* Ga₃AlNP₃ (space group Cm): PET-OMAD-S (machine-learned potential) mean atomic volume 17.9 Å³ per atom
* Ag₉BS₆ (space group P1), neutral S vacancy defect (Vac_S) (site 6 of 6), periodic cell with 32 atoms: DFT-r2SCAN mean outward NN displacement Δr around the defect -0.417 Å, largest atomic shift in the host crystal 1.064 Å
* TaNi₆Ga (space group P4/mmm): DFT (LDA) (remark: doubtful: the average over energy may be far from the value at the Fermi level itself, and can even change the other way) D(E) averaged from about 0.4 eV below to about 0.4 eV above EF 0.426 states/eV per atom
* SrAu₂Ag₂ (space group I4/mmm), Cu replacing Ag (Cu_Ag), substitution level 1/10: DFT-PBEsol D(E) averaged from about 0.4 eV below to about 0.4 eV above EF 0.342 states/eV per atom
* Mg7In2 (space group P-31m), (11-20) surface, 11.0 Å film: DFT-HSE06 WF 3.57 eV
* CuAl2-type AgIn₂: optB88-vdW (remark: doubtful) D(E) averaged from about 0.4 eV below to about 0.4 eV above EF 0.370 states/eV per atom
* Sr2TeBr2 (space group P-3m1), S substituting for Br, 1 in 12: r2SCAN+D3(BJ) lattice parameter a 4.862 Å, c-axis length 8.508 Å, average nearest-neighbor distance at the 3-coordinate dopant site 2.872 Å, atomic volume change ΔΩ/Ω0 -0.850 %
* cubic hafnium pyrovanadate (space group Pa3̄), Zr replacing vanadium (Zr_V), substitution level 1/8: DFT-HSE06 calculated maximum bandgap in the neighbourhood of the Fermi energy 3.273 eV, calculated HOMO-LUMO gap 0.620 eV, net spin magnetic moment per cell 1 Bohr magnetons, highest spin moment of any atom 0.297 Bohr magnetons
* InSbO₃ (space group R3m): DD-r2SCANH calculated maximum bandgap in the neighbourhood of the Fermi energy 5.267 eV, calculated HOMO-LUMO gap 5.267 eV
* (010)-oriented AgZnGaTe₃ surface (space group Cm), film thickness 10.8 Å: HSE12 VBM depth below vacuum 5.79 eV
* IrF3 (space group R-3c), (11-20) surface, 9.9 Å film: HISS+SOC calculated minimum direct band gap 3.317 eV
* CdSn₃Se₄ (space group R3̄m): DFT-PBEsol calculated HOMO-LUMO gap 0.000 eV
* MgAlB4 (space group P6/mmm), Tl substituting for Al, 1 in 4: DFT-PBEsol substitution energy 5.15 eV
* SnS2 (space group Fd-3m), Fe substituting for Sn, 25% Fe: PBEsol+DMFT largest long-lived d-shell local moment in the paramagnetic state 2.211 Bohr magnetons, maximum instantaneous local moment of a d shell 2.553 Bohr magnetons
* KLiCu₂Cl₄ (space group I222), neutral Cl vacancy defect (Vac_Cl), periodic cell with 32 atoms: r2SCAN+D3(BJ) (remark: doubtful) calculated maximum bandgap in the neighbourhood of the Fermi energy 0.806 eV
* Sr2Ir2GaSi (space group P4mm), neutral Ir-on-Ga antisite, 24-atom cell, from the pure elements: DFT-r2SCAN formation enthalpy 1.81 eV